Simulation summary

We ran RPBE on ThRh3 [Pm-3m] and found that its net spin moment is 0.00 μB/atom.
We ran BLYP on Eu2ZnGe2OS6 [P-421m] (remark: in its own antiferromagnetic order) and found that its net spin moment is 0.00 μB/atom.
We ran r²SCANh on BaTm2CuO5 [Pnma] (remark: in its own antiferromagnetic order; 4f moments left out) and found that its net spin moment is 0.00 μB/atom.
We ran revPBE on Cr5B3 [I4/mcm] and found that its net spin moment is 0.00 μB/atom.